DFT results

The band of the Si-O stretch of OH bonded to Si (mixed with the bend of OH bonded to Si; motion of the slab's own bonds; one mode per cell) at the reacting site before the step O-Hf(OMe)3* → O-HfH(OMe)2* + H2C=O (earlier: Hf(OMe)4 monomer binds at O-H and loses OMe as MeOH) on OH-terminated α-cristobalite SiO2(101) with 4.9 single Si-OH groups per nm² (1.6 nm² surface cell) was studied in DFT-PBEsol, where its mean length of the stretching bonds equals 1.622 Å. The band of the Al-O stretch of OH bonded to Al (mixed with the motion of the slab's own bonds; 2 modes per cell) at the reacting site after the step O-H* + SiMe3(NMe2) → O-SiMe3* + HNMe2 on AlN(10-10), with one OH on each top Al and one H on each top N (0.9 nm² cell) was studied in rev-vdW-DF2 (remark: the product may have lower forms), where its mean length of the stretching bonds equals 1.748 Å. Within DFT-PBEsol, the band of the Pt-C stretch of CH3 bonded to Pt (one mode per cell) at the reacting site after the step Pt(MeCp)Me3 → Pt(MeCp)Me2* + Me* on Ru(0001), with a quarter layer of O in hcp hollows (2×2) (1.0 nm² cell) (remark: the product may have lower forms) is found to have a mean length of the stretching bonds of 2.076 Å. Within DFT-PBEsol, the band of the antisymmetric Hf-O stretch of O bonded to three Hf (mixed with the antisymmetric Hf-O stretch of O bonded to two Hf; the highest in wavenumber of 3 such; one mode per cell) at the reacting site after the step O-H* + (O)2HfCl2* → (O)3HfCl* + HCl (earlier: HfCl4 binds at O-H and loses Cl as HCl, then the grafted group loses Cl as HCl to another O-H; one surface proton had also moved) on hydroxylated monoclinic HfO2(001) (bridging OH density 7.6 nm⁻²) (1.1 nm² surface cell) (remark: the product may have lower forms) is found to have a mean length of the stretching bonds of 2.062 Å. The band of the Mo-O stretch of O bonded to Ga and Mo (mixed with the Ga-O stretch of O bonded to Ga and Mo; one mode per cell) at the reacting site after the step O-H* + MoO2Cl2 → O-MoO2Cl* + HCl on GaAs(110) with 1 ML OH atop surface Ga and 1 ML H atop surface As (one per site) (1.4 nm² surface cell) was studied in DFT-PBEsol (remark: the product may have lower forms), where its mean length of the stretching bonds equals 1.797 Å. Within DFT-PBEsol, the band of the C-O stretch of CO bonded to Ru (the higher in wavenumber of 2 such; one mode per cell) at the reacting site after the step Ru(chd)(CO)3 → Ru(chd)(CO)2* + CO (chd = 1,3-cyclohexadiene) on surface-hydroxylated α-Al2O3(0001) with bridge-bonded OH at an areal density of 15.3 nm⁻² (1.4 nm² surface cell) (remark: the product may have lower forms) is found to have a mean length of the stretching bonds of 1.166 Å. Within DFT-PBEsol, the band of the antisymmetric Si-Cl stretch of Cl bonded to Si (2 modes per cell) at the reacting site after the step O-Si(SiCl3)Cl2* + H2O → O-Si(SiCl3)Cl(OH)* + HCl (earlier: Si2Cl6 binds at O-H and loses Cl as HCl; SiCl3 = trichlorosilyl) on amorphous InGaZnO4 with 6.9 OH per nm² (1.2 nm² cell) (remark: one small patch, and a learned potential made the glass; another conformer than in r2SCAN+rVV10; the product may have lower forms) is found to have a mean length of the stretching bonds of 2.050 Å. The band of the C-H stretch of CH bonded to two C and two Mo (the higher in wavenumber of 2 such; one mode per cell) at the reacting site after the step aniline → NHPh* + H* (aniline dissociates at a bond to H) on adsorbate-free Mo(110) (1.1 nm² surface cell) was studied in r2SCAN+rVV10 (remark: the product may have lower forms), where its mean length of the stretching bonds equals 1.087 Å and its Cartesian force constant between the bond's two atoms (along the bond) equals 31.8 eV/Å². Within rev-vdW-DF2, the band of the Ge-O stretch of O bonded to Ge and Mo (mixed with the Mo-O stretch of O bonded to Ge and Mo; one mode per cell) at the reacting site after the step O-H* + MoO2Cl2 → O-MoO2Cl* + HCl on Ge(100)-(2×1) with coadsorbed OH and H (one pair per dimer, all OH along one edge of the dimer row) (1.3 nm² surface cell) (remark: the product may have lower forms) is found to have a mean length of the stretching bonds of 1.858 Å. The band of the Si-Cl stretch of Cl bonded to Ir and Si (mixed with the bend of IrH bonded to 9 Ir and Si; symmetric Ir-Si stretch of SiH bonded to Cl and two Ir; the lower in wavenumber of 2 such; one mode per cell) at the reacting site before the step SiH2Cl* → SiH2* + Cl* (earlier: SiH2Cl2 dissociates at its bond to Cl) on adsorbate-free Ir(111) (1.0 nm² surface cell) was studied in rev-vdW-DF2 (remark: one H had left the Si atom beforehand, which the equation doesn't show), where its mean length of the stretching bonds equals 2.148 Å. The band of the antisymmetric Si-N stretch of NH bonded to two Si (3 modes per cell) at the reacting site before the step N-H* + HfI4 → N-HfI3* + HI on β-Si3N4(0001) with 6.0 NH2 and 6.0 NH per nm² (1.5 nm² cell) was studied in DFT-PBEsol, where its mean length of the stretching bonds equals 1.718 Å. The band of the Si-C stretch of CH3 bonded to Si (one mode per cell) at the reacting site after the step SiH3CH3(g) → SiH3* + CH3* (at the two atoms of one dimer (bare Si and bare Si)) on otherwise H-covered Si(001)-2×1 (2.4 nm² cell) was studied in DFT-PBEsol (remark: the product may have lower forms), where its mean length of the stretching bonds equals 1.898 Å.